DyNbO4 in C2/c by r2SCAN → mass per unit volume 7.20 g/cc, formation energy with respect to competing phases -114 meV atom⁻¹
NiSc4O8 in Cmmm, (131) surface, no spin by r²SCAN+U+rVV10 (remark: perhaps lowered by a distortion) → surface energy γ 1.0 J/m2
SnTaSe2 in P-6m2 by r²SCAN+rVV10 → bulk modulus 71 GPa
CsHf2(AsO4)3 in R-3c by r2SCAN → shear modulus of elasticity 45 GPa, Young's modulus (Y) 115 GPa
(10-10) Th2ReAl3 surface in P63/mmc by r²SCAN+rVV10 → work function Φ 3.1 eV
alumotantite (aluminum orthotantalate), (001)-oriented surface by HSE06, as a correction to r²SCAN → HSE06 electron affinity 3.94 eV, HSE06-calculated ionization energy (IE) 8.93 eV
Sr5Al10Si14O48 in P1 by HSE06 → theoretical E_g (direct) 6.19 eV, theoretical band gap in the presence of spin-orbit coupling 6.19 eV, mass per unit volume 2.93 g/cc, formation energy with respect to competing phases 34 meV atom⁻¹
(111) Mg2ZrSn surface in P4/mmm by r2SCAN → work function Φ 4.1 eV